DFT results

With r2SCAN, we obtain for NiAs-type barium oxide (under biaxial strain of -2.4% in the (11-20) plane, other dimensions fixed) a strong optical absorption onset E_onset at 10 μm⁻¹ of 4.173 eV, an optical reflectance for 589 nm light of 13.63 %, a refractive index n (λ = 589 nm) of 2.170, an imaginary refractive index (589 nm) of 0.000, a refractive index n (λ = 193 nm) of 2.286 and an imaginary refractive index (193 nm) of 0.907. Experimentally, unstrained BaO (rock-salt, Fm-3m) has a refractive index of 1.98 (at 589 nm).
Calculations on BaGaSiF (P4/nmm) (on the lattice of BaAlSiF) with HSE06 yield a computed band gap Eg of 0.00 eV.
With r2SCAN, we obtain for HfZrV4Mo2C6 (Pm, monoclinic) a computed band gap Eg of 0.00 eV.
With PBEsol, we obtain for TaVMn (Imma, orthorhombic) an average DOS within approximately ±0.2 eV of the Fermi level of 1.068 states/eV per atom.